Simulation summary

1. IrMo2 in I4/mmm, #139: LDA (VWN) calculated band gap Eg 0.00 eV
2. TaZrLaO6 in P-31c, #163, with the lattice vectors of LaTiTaO6: HSE calculated minimum direct band gap 5.967 eV
3. MgMnNi4Au2N2 in I4/mmm, -3% biaxial strain in the (100) plane, other dimensions held: GGA-PBEsol (remark: not the ground state) min. optical phonon freq. at Γ (imag. as negative) 54.22 cm-1
4. Zn3AsCl2I in Pm, #6: MACE-MPA-0+D3(BJ) (machine-learned potential) (remark: without LO-TO splitting) top zone-centre optical mode 263 cm-1
5. Al5N4As in I-4m2: r²SCAN V/N 12.3 Å^3/atom
6. Ag2BC2 in I4/mmm, #139: GGA-PBEsol V/N 12.2 Å^3/atom
7. Na2ThBr3Cl3 in P31m: r²SCAN+D3(BJ)-ATM highest zone-center phonon frequency of the computed cell 267.2 cm-1, mixing energy relative to Na2ThBr6 and Na2ThCl6 in the P-31m structure 0.965 meV per atom
8. YbIn2Sb2 in P-3m1, on the lattice of YbCd2Sb2: GGA-PBEsol DOS within ~0.2 eV of EF 0.649 states/eV per atom